Computed values

Rb3Nb(O2)4 [I-42m], (100) surface by r2SCAN (remark: may be polar) → surface formation energy 0.51 J m-2
BaCu2O2 [I41/amd], (100) surface by r2SCAN → surface formation energy 0.65 J m-2
Hf$_{3}$Si$_{2}$ [P4/mbm], (210)-oriented surface by PBEsol → surface formation energy 2.48 J m-2
half-Heusler ScPdSb, (100)-oriented surface by r2SCAN → surface formation energy 1.26 J m-2
indium trihydroxide (In(OH)$_{3}$) [R$\bar{3}$], (10$\bar{1}$1)-oriented surface by r2SCAN → surface formation energy 0.83 J m-2
HfPdGa2 [Pnma], (110) surface by r2SCAN → surface formation energy 1.61 J m-2
CaPb(BO$_{3}$)$_{2}$ [R$\bar{3}$], (10$\bar{1}$7)-oriented surface by r2SCAN → surface formation energy 0.91 J m-2
Ba$_{2}$Sr(AsO$_{4}$)$_{2}$ [R$\bar{3}$m], (0001)-oriented surface by r2SCAN → surface formation energy 0.52 J m-2
Hf$_{3}$Cu$_{4}$Si$_{2}$ [P$\bar{6}$2m], (20$\bar{2}$1)-oriented surface by r2SCAN → surface formation energy 2.13 J m-2
Y$_{2}$NbCo$_{2}$ [Immm], (112)-oriented surface by r2SCAN → surface formation energy 1.52 J m-2
Ru$_{3}$Ir$_{7}$ [C2/m], (11$\bar{2}$)-oriented surface by r2SCAN → surface formation energy 2.64 J m-2
tetragonal zirconium(IV) oxide, (201)-oriented surface by r2SCAN → surface formation energy 1.34 J m-2; vs measured: ZrO2 (tetragonal, P42/nmc): mean surface energy = 0.9 J/m² (powder, nanostructure, surface enthalpy, nanocrystalline, area from XRD crystallite size, oxide melt solution calorimetry)
Zr$_{2}$Co$_{2}$Zn [Immm], (001)-oriented surface by r2SCAN → surface formation energy 2.07 J m-2
Rh$_{5}$InGa$_{4}$ [P4/mmm], (111)-oriented surface by r2SCAN → surface formation energy 1.56 J m-2
Ca15CdGe16O48 [Cm], (110) surface by r2SCAN → surface formation energy 1.34 J m-2
Ba$_{4}$OF$_{6}$ [P4$_{2}$/nmc], (100)-oriented surface by r2SCAN → surface formation energy 0.48 J m-2
InAl2Sb3 [Cc], (101) surface by r2SCAN → surface formation energy 0.58 J m-2
ThMn4Al8 [I4/mmm], (100) surface by r2SCAN → surface formation energy 1.51 J m-2
rubidium aluminate (RbAlO$_{2}$) [Fd$\bar{3}$m], (110)-oriented surface by r2SCAN → surface formation energy 1.15 J m-2
chalcopyrite CuGaS2 [I-42d], (102) surface by r²SCAN+rVV10 → surface formation energy 0.77 J m-2
ZnBeSe$_{2}$ [I$\bar{4}$2d], (102)-oriented surface by r²SCAN+rVV10 → surface formation energy 0.62 J m-2
Sc$_{2}$InS$_{4}$ [Fd$\bar{3}$m], (310)-oriented surface by r2SCAN → surface formation energy 0.47 J m-2
Fe$_{8}$Zn [I4/mmm], (101)-oriented surface by r2SCAN → surface formation energy 2.32 J m-2
D019 MoIr$_{3}$, (20$\bar{2}$1)-oriented surface by r2SCAN → surface formation energy 3.09 J m-2
Cu2InGaTe2Se2 [C2], (001) surface by r²SCAN+rVV10 → surface formation energy 0.51 J m-2
WCr$_{2}$ [I4/mmm], (105)-oriented surface, spin-paired calculation by r2SCAN → surface formation energy 3.71 J m-2
Y$_{3}$ScO [Pm$\bar{3}$m], (100)-oriented surface by r²SCAN+rVV10 → surface formation energy 1.17 J m-2
half-Heusler LaPdBi, (100)-oriented surface by r²SCAN+rVV10 (remark: may be polar) → surface formation energy 1.05 J m-2
cobalt distannide (CoSn$_{2}$) [C2/m], (010)-oriented surface by r2SCAN → surface formation energy 0.97 J m-2
Mg(BF$_{4}$)F [C2/c], (100)-oriented surface by r2SCAN → surface formation energy 0.33 J m-2
Zr$_{3}$O [R$\bar{3}$c], (01$\bar{1}$2)-oriented surface by r²SCAN+rVV10 → surface formation energy 2.21 J m-2
Ba$_{7}$SrZn$_{16}$O$_{24}$ [Fmmm], (011)-oriented surface by r2SCAN → surface formation energy 1.00 J m-2